Computed values

When the V(Si) defect in alpha-quartz SiO₂ in P3₂21 (charge -3, spin 1/2, about C1 symmetry, nucleus: O with 1 Si at 1.57 Å, 2.35 Å from the atom with the most spin) is calculated with DD-PBE0 on HSE06 geometries (remark: HSE06, which gave the structure, may spread the hole too far), the isotropic ¹⁷O hyperfine coupling a is -121 MHz, the axial ¹⁷O hyperfine coupling b (A∥ = a + 2b) is -30.1 MHz, the quadrupole coupling eQVzz/h of ¹⁷O is -4.18 MHz and the net spin on the atom (in its Voronoi cell) is 0.186 electrons.

When the Co(Hf) defect in monoclinic HfO₂ (charge +1, spin 1, about C1 symmetry, nucleus: O with 1 Co at 1.83 Å and 2 Hf at 2.11 to 2.16 Å, 1.83 Å from the atom with the most spin) is calculated with DD-PBE0 on HSE06 geometries (remark: a lower, rearranged state exists; the ground state is unsure), the isotropic ¹⁷O hyperfine coupling a is -5.40 MHz, the axial ¹⁷O hyperfine coupling b (A∥ = a + 2b) is -8.25 MHz, the quadrupole coupling eQVzz/h of ¹⁷O is -6.75 MHz and the net spin on the atom (in its Voronoi cell) is 0.042 electrons.